Calculated properties

underdense amorphous InGaZnO4 of density 5.53 g/cm³, O atom (bonded to 1 Ga and 2 Zn; 2.55 Å from the defect) at interstitial H (charge -1; as H on metal; nearest metals Zn at 1.6 Å, Zn at 2.0 Å, Zn at 2.6 Å, Ga at 3.1 Å and Ga at 3.2 Å) by DFT (r2SCAN) (remark: such values missed their lab check; a learned potential made the glass; usually not the lowest form at this charge) => quadrupole coupling C_Q of ¹⁷O 2.95 MHz, field-gradient asymmetry η 0.29